NdNiC2 (Amm2) by r²SCAN -> mean Bader charge (Nd) 1.71 e, mean Bader charge (Ni) 0.10 e, mean Bader charge (C) -0.90 e